Calculated properties

Crystal, Space group, System, Functional, Result
triclinic C₁₆H₄Cl₄As₄, P1̄, -, r²SCAN+D3(BJ), calculated band gap 0.00 eV
Pt3Ni, P4/mmm, "+1.6% uniaxial strain along [001], other dimensions held", AM05, net magnetic moment 0.40 μB per atom